First-principles data

- LaRuSn₃ [I4mm]: LDA (remark: doubtful: it includes the strain energy of another functional's geometry) formation enthalpy -0.49 eV/atom
- La₄BiAsSb₂ [P2/m]: r2SCAN+D3(BJ)-ATM+SOC formation enthalpy -1.53 eV/atom